crystal, symmetry, theory, remark, density of states within about 0.2 eV of the Fermi level [states/eV per atom]
Ni2Cu3, "C2/m, monoclinic", PBE, doubtful, 0.747